Simulation summary

Compound; Symmetry; System; Functional; Remark; Shortest B-N distance (among the unstrained crystal's neighbours, at the highest stress) [Å]; Longest B-N distance (among the unstrained crystal's neighbours, at the highest stress) [Å]
BN; P6_3/mmc; layered hexagonal form, shear on (10-10) in [-12-10], remaining stress components zero; r2SCAN+rVV10; past the first instability in r2SCAN+rVV10; 1.34; 1.66